Calculated properties

CsAsCl₆ (space group F4̄3m) (in the CsVCl₆ lattice) was studied in PET-OMat-S (machine-learned potential), where its longitudinal wave speed c_L in a polycrystal equals 1.783 km s⁻¹, its transverse elastic wave velocity in the polycrystal equals 0.818 km s⁻¹ and its Debye temperature Θ_D from the average sound velocity equals 83.27 K. Within optB88-vdW, strontium boride (SrB₆) (space group Pm3̄m) is found to have a longitudinal wave speed c_L in a polycrystal of 9.304 km s⁻¹, a transverse elastic wave velocity in the polycrystal of 5.712 km s⁻¹ and a Debye temperature Θ_D from the average sound velocity of 856.5 K. As measured, SrB6 (Pm-3m) has a Debye temperature of 889 K.